Q: What does r2SCAN+rVV10 give for C$_{8}$H$_{8}$N$_{2}$O$_{3}$ (space group No. 2)?
A: The hole effective mass along the a axis is 1.2 m₀ and the m$_{h}$* (10° from b*) is 31 m₀.

Task: estimate the r2SCAN+rVV10 result for GaMgAgSe$_{3}$ (space group No. 8).
Answer: hole effective mass along b 0.31 m₀, effective hole mass along a direction tilted 10° from the c axis 2.7 m₀ and effective mass of holes at 10° to the bc-plane normal 8.1 m₀

Task: estimate the r2SCAN+rVV10 result for LiBa2GaSe4 (space group P21/m).
Answer: hole effective mass along b 0.25 m₀, effective mass of holes at 2° to the bc-plane normal 2.1 m₀ and effective hole mass along a direction tilted 2° from the c axis 5.0 m₀

Task: estimate the r2SCAN result for HgAgCa$_{2}$F$_{8}$ (space group No. 2).
Answer: m*$_{h}$ (14° off [10−1]) 12 m₀ and m*$_{h}$ (23° off [101]) 24 m₀

Q: What does r2SCAN give for ReWScBa$_{4}$O$_{12}$ (space group No. 160)?
A: The m$_{h}$* (ab plane) is 3.1 m₀ and the hole effective mass along the c axis is 19 m₀.

Q: What does r2SCAN give for PtNa$_{6}$As$_{2}$ (space group No. 166)?
A: The m$_{h}$* (ab plane) is 1.0 m₀ and the hole effective mass along the c axis is 2.2 m₀.

Task: estimate the r2SCAN result for Ag2GaBSe4 (space group I-4).
Answer: m$_{h}$* (ab plane) 0.75 m₀ and hole effective mass along the c axis 1.4 m₀

Q: What does r2SCAN give for AuRhS$_{2}$O$_{8}$ (space group No. 12)?
A: The hole effective mass along b is 1.4 m₀, the effective hole mass along a direction tilted 2° from the c axis is 2.3 m₀ and the effective mass of holes at 2° to the bc-plane normal is 47 m₀.